According to DFT (PBEsol), Ti in bcc Mo (at the Σ3 (110) twist GB) (1.19 solute atoms/nm²) (remark: the same calculation in r2SCAN missed its lab check; the solute's site lies off the boundary plane) has a segregation energy at the most stable site, relative to the most stable site in bulk Mo (negative = bound) of 0.12 eV.